DFT results

compound & symmetry & method & single-particle level of the hole polaron measured from the VBM [eV] & STH binding energy [eV] \\
\hline
Mg$_{3}$Zn$_{15}$Ge$_{2}$F$_{40}$ & P$\bar{1}$ & DFT (r2SCAN) & 3.24 & 1.62 \\